First-principles data

At the PBEsol on HSE06 geometries level, a Si dangling bond (backed by three Si) with added O (charge -1; 0.1 Å into the amorphous HfO2 from the interface; nearest its centre are O at 0.8 Å, Si at 0.8 Å and Si at 2.5 Å) in a stack of HfO2 on Si(001) (remark: atoms' shifts narrowly missed their lab check; one small model of the interface) shows a defect-induced initial-state ΔE_B(Si 2p) for one atom at a distance of 0.8 Å from the defect center of 0.25 eV, a defect-induced initial-state ΔE_B(Si 2p) for one atom at a distance of 2.5 Å from the defect center of -0.34 eV, a defect-induced initial-state ΔE_B(Si 2p) for one atom at a distance of 2.8 Å from the defect center of -0.22 eV, a defect-induced initial-state ΔE_B(Hf 4f) for one atom at a distance of 2.9 Å from the defect center of -0.11 eV, a defect-induced initial-state ΔE_B(O 1s) for one atom at a distance of 2.9 Å from the defect center of -0.30 eV and a defect-induced initial-state ΔE_B(Si 2p) for one atom at a distance of 3.1 Å from the defect center of 0.03 eV.
At the PBEsol on HSE06 geometries level, interstitial H (charge +1; 2.0 Å into the amorphous SiO2 from the interface; nearest its centre are H at 0.0 Å, O at 1.0 Å and Si at 2.3 Å) in a stack of amorphous Hf0.5Zr0.5O2 on amorphous SiO2 (remark: atoms' shifts narrowly missed their lab check; one small model of the interface) shows a defect-induced Si 2p BE shift without final-state effects (one atom 3.4 Å from the defect center, higher signed value of the 2 site types there) of 0.38 eV, a defect-induced initial-state ΔE_B(O 1s) for one atom at a distance of 3.5 Å from the defect center of 0.31 eV and a defect-induced initial-state ΔE_B(O 1s) for one atom at a distance of 3.6 Å from the defect center of 0.26 eV.
At the PBEsol on HSE06 geometries level, an O vacancy (charge 0; 2.3 Å into the amorphous SiO2 from the interface at the C face (000-1) of 4H-SiC; nearest its centre are Si at 1.4 Å, Si at 1.4 Å and O at 2.4 Å) in a stack of nitrided SiO2/4H-SiC (polar faces) (remark: atoms' shifts narrowly missed their lab check; one small model of the interface) shows a defect-induced initial-state ΔE_B(Si 2p) for one atom at a distance of 3.2 Å from the defect center of 0.05 eV, a change in O 1s binding energy on introducing the defect (initial-state model, 2-atom average at 3.3 Å from the defect centre) of 0.07 eV, a defect-induced initial-state ΔE_B(Si 2p) for one atom at a distance of 3.4 Å from the defect center of 0.01 eV, a defect-induced initial-state ΔE_B(Si 2p) for one atom at a distance of 3.5 Å from the defect center of 0.02 eV, a defect-induced initial-state ΔE_B(O 1s) for one atom at a distance of 3.5 Å from the defect center of 0.01 eV and a defect-induced initial-state ΔE_B(Si 2p) for one atom at a distance of 3.7 Å from the defect center of -0.03 eV.
At the PBEsol on HSE06 geometries level, an N dangling bond (backed by two Si) with O in place of the N (charge 0; 0.1 Å into the amorphous SiO2 from the interface; nearest its centre are O at 0.0 Å, Si at 1.6 Å and Si at 1.6 Å) in a stack of nitrided SiO2 on Si0.75Ge0.25(110) pseudomorphically strained to Si (remark: atoms' shifts narrowly missed their lab check; one small model of the interface) shows a change in Si 2p binding energy on introducing the defect (initial-state model, 2-atom average at 3.1 Å from the defect centre) of 0.04 eV, a defect-induced initial-state ΔE_B(O 1s) for one atom at a distance of 3.4 Å from the defect center of -0.09 eV, a defect-induced initial-state ΔE_B(Si 2p) for one atom at a distance of 3.4 Å from the defect center of 0.04 eV, a change in Si 2p binding energy on introducing the defect (initial-state model, 2-atom average at 3.6 Å from the defect centre) of 0.02 eV, a defect-induced initial-state ΔE_B(O 1s) for one atom at a distance of 3.6 Å from the defect center of 0.03 eV and a defect-induced initial-state ΔE_B(Si 2p) for one atom at a distance of 3.8 Å from the defect center of -0.16 eV.
According to PBEsol on HSE06 geometries, a Si dangling bond (backed by three Si, a model of the Pb1 centre) with added O (charge +1; 0.8 Å into the Si from the interface; nearest its centre are O at 0.8 Å, Si at 0.8 Å and Si at 2.3 Å) in a stack of Si(001)–SiO2 interface (remark: atoms' shifts narrowly missed their lab check; one small model of the interface; the defect has rebonded away from its first site) has a defect-induced initial-state ΔE_B(Si 2p) for one atom at a distance of 3.6 Å from the defect center of 0.70 eV, a change in O 1s binding energy on introducing the defect (initial-state model, single-atom value, 3rd highest among 3 kinds of site 3.6 Å from the defect centre) of 0.36 eV, an initial-state O 1s core-electron binding energy shift (ΔCEBE) induced by the defect on one atom lying 3.6 Å from its centre, the 2nd of 3 classes at that radius from highest to lowest value of 0.49 eV, an initial-state ΔBE(O 1s) due to the defect (single atom, highest ΔBE of 3 site types 3.6 Å from defect center) of 0.68 eV, a defect-induced initial-state ΔE_B(O 1s) for one atom at a distance of 3.7 Å from the defect center of 0.58 eV and a defect-induced initial-state ΔE_B(O 1s) for one atom at a distance of 3.9 Å from the defect center of 0.64 eV.
At the PBEsol on HSE06 geometries level, interstitial H (charge 0; spin moment 1 μB; 1.8 Å into the amorphous SiO2 from the interface; nearest its centre are H at 0.0 Å, Si at 1.5 Å and O at 2.5 Å) in a stack of film of SiO2 on (001) Si0.5Ge0.5 fully strained to Si (remark: atoms' shifts narrowly missed their lab check; one small model of the interface; the alloy is an ordered stand-in) shows a defect-induced initial-state ΔE_B(Si 2p) for one atom at a distance of 3.8 Å from the defect center of 0.14 eV.
According to PBEsol on HSE06 geometries, an N vacancy (charge -1; 3.7 Å into the amorphous Si3N4 from the interface at the N face (000-1) of Al0.25Ga0.75N; nearest its centre are Si at 1.1 Å, Si at 2.2 Å and Si at 2.4 Å) in a stack of Si3N4 on polar-face Al0.25Ga0.75N (remark: atoms' shifts narrowly missed their lab check; one small model of the interface) has a defect-induced initial-state ΔE_B(Si 2p) for one atom at a distance of 1.1 Å from the defect center of -1.24 eV, a defect-induced initial-state ΔE_B(Si 2p) for one atom at a distance of 2.2 Å from the defect center of -1.40 eV, a defect-induced initial-state ΔE_B(Si 2p) for one atom at a distance of 2.4 Å from the defect center of -1.51 eV, a defect-induced initial-state ΔE_B(N 1s) for one atom at a distance of 2.6 Å from the defect center of -0.04 eV, a defect-induced initial-state N 1s binding-energy shift for one atom 2.7 Å from the defect center (lower-valued of 2 site types at that distance) of -0.29 eV and a defect-induced N 1s BE shift without final-state effects (one atom 2.7 Å from the defect center, higher signed value of the 2 site types there) of 0.08 eV.
At the PBEsol on r2SCAN geometries level, N on O's site (1.5 Å outside the electrode's outer plane; nearest its centre are N at 0.0 Å, Si at 1.7 Å and Mo at 2.1 Å) in a stack of amorphous SiO2 sandwiched between Mo(110) electrodes with 1.8 additional O atoms/nm² (remark: atoms' shifts narrowly missed their lab check; one small model of the interface; the stack has a lower, rebuilt form) shows a defect-induced initial-state ΔE_B(Si 2p) for one atom at a distance of 1.7 Å from the defect center of -0.04 eV, a change in Mo 3d binding energy on introducing the defect (initial-state model, single-atom value, 3rd highest among 3 kinds of site 2.1 Å from the defect centre) of -0.21 eV, an initial-state Mo 3d core-electron binding energy shift (ΔCEBE) induced by the defect on one atom lying 2.1 Å from its centre, the 2nd of 3 classes at that radius from highest to lowest value of 0.04 eV, an initial-state ΔBE(Mo 3d) due to the defect (single atom, highest ΔBE of 3 site types 2.1 Å from defect center) of 0.33 eV, a defect-induced initial-state O 1s binding-energy shift for one atom 2.8 Å from the defect center (lower-valued of 2 site types at that distance) of -0.17 eV and a defect-induced O 1s BE shift without final-state effects (one atom 2.8 Å from the defect center, higher signed value of the 2 site types there) of -0.03 eV.